First-principles data

* Mo(110), with half a layer of O in threefold hollows (2×1), surface O atom (bonded to 3 Mo, and to Si of the adsorbate; 0.2 Å above the adsorbate-free surface's top heavy atom) beside the adsorbed product of the step SiH3(NiPr2) → SiH3* + NiPr2*, coverage 0.89 per nm²: r2SCAN+rVV10 (remark: the product may have lower forms) minimum O–Mo bond length 2.13 Å, longest O–Mo bond length 2.25 Å, distance from surface O to the bonded Si atom of the adsorbate 1.67 Å